First-principles data

Ru6CrTi (P4/mmm, no. 123) was studied in HSE06, where its formation energy per atom equals 0.08 eV atom⁻¹. AlCoIrZr (F-43m, no. 216) (+2.4% (001) biaxial strain) was studied in HSE06, where its density of states within about 0.2 eV of the Fermi energy equals 0.214 states/eV per atom, its DOS spin polarization near EF equals 99.98 %, its maximum local spin moment equals 1.640 Bohr magnetons, its ΔE vs. the undeformed cell equals 14.10 meV/atom and its mean in-plane stress σ∥ (positive = tensile) equals 6.235 GPa. Within r2SCAN-L, chalcopyrite magnesium germanium diphosphide is found to have a formation energy per atom of -0.38 eV atom⁻¹. Within PBEsol, AlKSi (P63/mmc, no. 194) (remark: doubtful) is found to have an average high-frequency dielectric constant of 14.45, an average lattice thermal conductivity at 300 K of 6.820 W/(m K), a κ_lat ⊥ c at 300 K of 9.134 W/(m K), an isotopically pure lattice thermal conductivity κ_pure at 300 K, averaged over x, y and z of 6.920 W/(m K) and a direction-averaged n(0) of 3.801.